1. ZrTe2 in R-3m, No. 166: rVV10 volume 31.8 Å3/atom
2. Sc2Si3Ge in R-3m, No. 166: HISS (remark: without LO-TO splitting) top zone-centre optical mode 429 1/cm
3. TaTi2Mo9 in Immm: PET-OMat-S (machine-learned potential) ΔH_f -0.11 eV/atom
4. TaMo2 in Fd-3m, No. 227: LDA average DOS within approximately ±0.2 eV of the Fermi level 1.093 states/eV per atom